First-principles data

gallium monoxide (GaO) (Immm, orthorhombic) by LDA → computed E_g^dir 1.655 eV